First-principles data

formula, space group, case, functional, strain energy per atom [meV per atom], mean biaxial stress (tension positive) [GPa]
zirconia, P4₂/nmc, (001) in-plane biaxial strain of -1%, vdW-DF-cx, 4.031, -5.841
Al₂Ga₂PSb₃, Pm, (001) in-plane biaxial strain of +1.5%, PBE+D3, 4.249, 1.673